{"formula": "F_O defect in a-In-Ga-Zn-O with a cation ratio of In:Ga:Zn = 2:1:2", "case": "at the oxygen site bound to gallium at 1.78 and 1.91 Å and to indium at 2.15 Å before defect formation", "xc": "DD-PBE0", "remark": "a learned potential made the glass; not checked against measurements; one site in one model", "energy of the oxygen vacancy filling reaction with half a molecule of F₂ (defect charge 0 unfilled and +1 filled, Fermi level at the conduction band minimum, negative if favoured) [eV]": -4.04, "energy of the oxygen vacancy filling reaction with half a molecule of F₂ (defect charge +2 unfilled and +1 filled, Fermi level at the conduction band minimum, negative if favoured) [eV]": -4.37}
{"formula": "a single Cu adatom at an A step (with a square microfacet), with In in every second site of its edge, of Cu(111)", "xc": "transition-state theory on r2SCAN+rVV10", "remark": "this method missed its lab check on barriers; the adatom is metastable, as it's lower once it enters or rearranges the surface; the added element's arrangement is assumed", "hopping rate per path along the step edge, at its foot, at 25 °C [s⁻¹]": 1.4e+07, "hopping rate per path along the step edge, at its foot, at 100 °C [s⁻¹]": 1.7e+08, "hopping rate per path along the step edge, at its foot, at 250 °C [s⁻¹]": 2.9e+09, "hopping rate per path along the step edge, at its foot, at 400 °C [s⁻¹]": 1.4e+10}
{"formula": "Fe (elemental iron)", "sg": "Im3̄m", "case": "pure shear stress on the (110) plane in the [11̄1] direction", "xc": "PBEsol", "d(Fe–Fe) (most elongated Fe–Fe bond, shear strain γ = 17.5%) [angstrom]": 3.072, "d(Fe–Fe) (most elongated Fe–Fe bond, shear strain γ = 21%) [angstrom]": 3.135}
{"formula": "gas-phase dipolar dissociation e⁻ + SeH → Se⁺ + H⁻ + e⁻", "xc": "r2SCAN-D4//ωB97X-D3(BJ)", "remark": "not checked against measurements", "thermochemical onset at 0 K [eV]": 12.36}
{"formula": "monoclinic hafnium(IV) oxide", "sg": "P2₁/c", "case": "W incorporated on the Hf sublattice, charge +1, spin 1/2, about C1 symmetry, nucleus: W with 7 O at 1.91 to 2.21 Å, part of the defect and with the most spin", "xc": "HSE06", "remark": "transition-metal guests' couplings missed their lab check; the orbital term is left out, and may be large; the isotropic part lacks core polarization; in a test radical the isotropic part was over 25% off the all-electron value", "anisotropic ¹⁸³W hyperfine coupling constant b (A∥ = a + 2b) [MHz]": 37.5}
{"formula": "gas-phase dissociative electron attachment e⁻ + Mo(allyl)2 → Mo(allyl) + allyl⁻", "xc": "ωB97M-V//ωB97X-D3(BJ)", "remark": "not checked against measurements; a ground state's spin is unsure", "thermochemical onset at 0 K [eV]": 2.67}
{"formula": "exchange reaction WF₆(g) + Al(CH₃)₂Cl(g) → WClF₅(g) + Al(CH₃)₂F(g)", "xc": "r2SCAN-D4//ωB97X-D3(BJ)", "remark": "not checked against measurements", "298 K reaction enthalpy [kJ mol⁻¹]": 15.3}
{"formula": "H/Si₀.₅Ge₀.₅(100)-(2×1) with two H per dimer, one on each atom", "case": "N atom (in C6H18N3Zr; bonded to 2 C and Zr; one of 3 alike) of the adsorbed product of the step Si-H* + Zr(NMe2)4 → Si-Zr(NMe2)3* + HNMe2, adsorbed at an areal density of 0.82/nm²", "xc": "r2SCAN ΔSCF on r2SCAN+rVV10 geometries", "remark": "not checked against measurements; one random arrangement of the alloy; the product may have lower forms", "N 1s core-electron binding energy shift (ΔCEBE) from N attached to 2 C and one Zr in gaseous Zr(N(CH3)2)4 [eV]": 0.01, "N 1s core-level shift in the initial-state approximation, referenced to N with 2 C and one Zr as bonded neighbors in gaseous Zr[N(CH3)2]4 [eV]": 1.34, "final-state (screening) part of the N 1s shift (relative to N bonded to 2 C and Zr in gaseous Zr(NMe2)4) [eV]": -1.33}
{"formula": "O₃ on hydroxylated monoclinic ZrO₂(1̄11) with 4.5 bridging OH per nm²", "case": "not dissociated, surface concentration 0.75E14 cm-2", "xc": "RPBE-D3//r2SCAN+rVV10", "remark": "not checked against measurements", "adsorption energy (negative if bound) [eV]": -0.26}
{"formula": "RP-phase Ca₄Hf₃O₁₀", "case": "P21/c, fully optimized at zero pressure, axes referred to the Ruddlesden-Popper aristotype, a ≤ b", "xc": "LDA", "remark": "not checked against measurements; the Ruddlesden-Popper cell can't hold tilts that may lower it", "average bond angle at anions shared by neighboring octahedra [deg]": 145.5, "maximum deviation of the cell angles from 90° [deg]": 1.9}
{"formula": "a-InGaZnO (In:Ga:Zn = 1:3:6)", "case": "Ga atom (with a share of the trapped electrons; neighbours O at 1.83, 1.86 and 2.04 Å; nearest metal Ga at 2.41 Å; 1.7 Å from the defect) at an O vacancy holding one H (charge -1; as H on metal; the missing O was bonded to 1 In, 2 Ga and 1 Zn; nearest metals Ga at 1.7 Å, Ga at 1.7 Å, Zn at 1.9 Å, In at 2.6 Å and Ga at 3.2 Å)", "xc": "r2SCAN", "remark": "a learned potential made the glass; metals trap two of the electrons, and in HSE06 such forms are almost never as stable as charge +1", "increase in s-electron count within the atomic sphere relative to the same atom without the defect": 0.09}
{"formula": "the reaction Mo(H2O)(NH2)* → Mo(NH2)* + H2O* on Mo/N-terminated β-Mo2N(001)", "xc": "optB88-vdW//rev-vdW-DF2", "remark": "the same calculation in rev-vdW-DF2 missed its lab check; the saddle is mainly another motion than the bond's breaking", "activation energy (Ea) relative to the adsorbed reactant state [eV]": 0.74}